cubic Ag3 As3 Ga2 O12 [Ia-3d, #230]; DFT-r2SCAN; theoretical density 6.22 g/cm3; E_hull (compound itself excluded from the hull) 38 meV per atom; cohesive energy 4.10 eV/atom
tetragonal strontium iron molybdenum oxide [I4/m, #87]; DFT-r2SCAN; theoretical density 5.73 g/cm3; E_hull (compound itself excluded from the hull) -8 meV per atom; cohesive energy 5.69 eV/atom; N(EF) 0.17 per eV per atom; vs experimental value: density 5714 kg/m³, or 5.714 g/cm³ (tetragonal double perovskite)
monoclinic La1 Mn1 O6 Sr1 Ta1 [P21, #4]; r2SCAN+U; theoretical density 6.98 g/cm3; E_hull (compound itself excluded from the hull) -28 meV per atom
YB2C2 [Pbam]; DFT-r2SCAN; theoretical density 4.25 g/cm3; E_hull (compound itself excluded from the hull) 33 meV per atom; cohesive energy 6.85 eV/atom; N(EF) 0.19 per eV per atom
orthorhombic Cd1 Cu2 Se2 Si1 Te2 [Fmm2, #42]; r2SCAN+rVV10; theoretical density 5.70 g/cm3; E_hull (compound itself excluded from the hull) 31 meV per atom; cohesive energy 3.40 eV/atom
orthorhombic Al1 Na1 Ni2 O6 [Pnma, #62]; r2SCAN+U+rVV10; theoretical density 4.82 g/cm3; E_hull (compound itself excluded from the hull) 54 meV per atom
InZr4N5 [R-3m]; DFT-r2SCAN; theoretical density 6.53 g/cm3; cohesive energy 6.45 eV/atom; N(EF) 0.187 per eV per atom
hexagonal lithium niobite [P-6m2, #187]; DFT-r2SCAN; theoretical density 5.69 g/cm3; E_hull (compound itself excluded from the hull) 29 meV per atom; cohesive energy 6.00 eV/atom
monoclinic Ir3 Pt1 Sn4 [P21/c, #14]; DFT-r2SCAN; theoretical density 13.18 g/cm3; E_hull (compound itself excluded from the hull) -3 meV per atom; cohesive energy 5.36 eV/atom; N(EF) 0.38 per eV per atom
V2O5 [P1], no spin; r2SCAN+U; theoretical density 3.66 g/cm3; vs experimental value: V2O5 (rhombic, Pmmn): density 3.357 g/cm³ (291 K)
trigonal Al6 O24 Pb2 Si6 Sn1 [P-3, #147]; DFT-r2SCAN; theoretical density 3.86 g/cm3; E_hull (compound itself excluded from the hull) 22 meV per atom; cohesive energy 6.12 eV/atom
trigonal C8 Cs1 P4 Se8 Ta16 [P3m1, #156]; DFT-r2SCAN; theoretical density 9.52 g/cm3; E_hull (compound itself excluded from the hull) 17 meV per atom; cohesive energy 6.92 eV/atom; N(EF) 0.27 per eV per atom
triclinic Ag8 Ga6 Ge1 Mn1 O8 S8 [P1, #1]; r2SCANh; theoretical density 4.97 g/cm3; E_hull (compound itself excluded from the hull) 118 meV per atom
NbPd3 [Pmmn]; DFT-r2SCAN; theoretical density 11.19 g/cm3; E_hull (compound itself excluded from the hull) -41 meV per atom; cohesive energy 5.12 eV/atom; N(EF) 0.53 per eV per atom
trigonal Sb1 Te2 [P3m1, #156]; r2SCAN+D4; theoretical density 6.28 g/cm3; E_hull (compound itself excluded from the hull) 15 meV per atom
tetragonal Ag3 Po2 [P-421m, #113]; DFT-r2SCAN; theoretical density 8.98 g/cm3; E_hull (compound itself excluded from the hull) 45 meV per atom; cohesive energy 2.56 eV/atom; N(EF) 0.57 per eV per atom
tetragonal Cs1 Ga3 Pd4 [P4/mmm, #123]; r2SCAN+rVV10; theoretical density 7.40 g/cm3; E_hull (compound itself excluded from the hull) 155 meV per atom; cohesive energy 3.88 eV/atom; N(EF) 0.23 per eV per atom
CuPd(NO3)4 [P21]; r2SCAN+U+rVV10; theoretical density 2.98 g/cm3; E_hull (compound itself excluded from the hull) 19 meV per atom
triclinic plutonyl(VI) sulfate [P-1, #2]; r2SCAN+rVV10; theoretical density 5.52 g/cm3; E_hull (compound itself excluded from the hull) -58 meV per atom; cohesive energy 5.11 eV/atom
rhombohedral Hf2 Os10 Sc5 Ta3 [R-3m, #166]; DFT-r2SCAN; theoretical density 15.40 g/cm3; E_hull (compound itself excluded from the hull) -1 meV per atom; cohesive energy 7.52 eV/atom; N(EF) 0.22 per eV per atom
orthorhombic Cs1 Li1 O4 P1 Rb1 [Pnma, #62]; DFT-r2SCAN; theoretical density 3.97 g/cm3; cohesive energy 4.67 eV/atom
monoclinic Ba2 Fe1 S4 [P21/m, #11]; r2SCAN+rVV10; theoretical density 4.28 g/cm3; E_hull (compound itself excluded from the hull) 28 meV per atom; cohesive energy 4.72 eV/atom; N(EF) 0.16 per eV per atom
orthorhombic As2 Co1 Ni1 [Pmma, #51]; DFT-r2SCAN; theoretical density 8.04 g/cm3; E_hull (compound itself excluded from the hull) 40 meV per atom; cohesive energy 4.01 eV/atom; N(EF) 0.51 per eV per atom
tetragonal Fe3 Ge4 Ru1 Zr4 [P-42m, #111]; DFT-r2SCAN; theoretical density 7.74 g/cm3; E_hull (compound itself excluded from the hull) 35 meV per atom; cohesive energy 5.52 eV/atom; N(EF) 0.44 per eV per atom
monoclinic O12 Ta2 Y5 [C2/m, #12]; r2SCAN+rVV10; theoretical density 6.56 g/cm3; E_hull (compound itself excluded from the hull) 39 meV per atom; cohesive energy 7.50 eV/atom; N(EF) 0.06 per eV per atom
rhombohedral Al31 As31 Cu1 I1 [R3m, #160]; r2SCANh; theoretical density 3.79 g/cm3; E_hull (compound itself excluded from the hull) 29 meV per atom
tetragonal titanium diphosphide [I4/mcm, #140]; DFT-r2SCAN; theoretical density 4.03 g/cm3; E_hull (compound itself excluded from the hull) 37 meV per atom; cohesive energy 4.67 eV/atom; N(EF) 0.16 per eV per atom; vs experimental value: TiP2 (phase not stated): density 4.272 g/cm³ (X-ray)
tetragonal Ca1 Ge1 Ir1 [P4/nmm, #129]; DFT-r2SCAN; theoretical density 8.34 g/cm3; E_hull (compound itself excluded from the hull) 24 meV per atom; cohesive energy 5.09 eV/atom; N(EF) 0.51 per eV per atom
monoclinic Ga1 Na1 Sb2 Sr3 Te2 [P21/c, #14]; r2SCAN+rVV10; theoretical density 4.73 g/cm3; E_hull (compound itself excluded from the hull) 22 meV per atom; cohesive energy 3.56 eV/atom
trigonal F36 K1 Na11 Rh6 [P3, #143]; DFT-r2SCAN; theoretical density 3.76 g/cm3; E_hull (compound itself excluded from the hull) 29 meV per atom; cohesive energy 3.78 eV/atom
trigonal K2 Mo3 S13 [P31m, #157]; vdW-DF3-opt2; theoretical density 2.70 g/cm3; E_hull (compound itself excluded from the hull) 120 meV per atom
monoclinic In2 Mg9 N8 [C2, #5]; DFT-r2SCAN; theoretical density 3.65 g/cm3; E_hull (compound itself excluded from the hull) 88 meV per atom; cohesive energy 3.74 eV/atom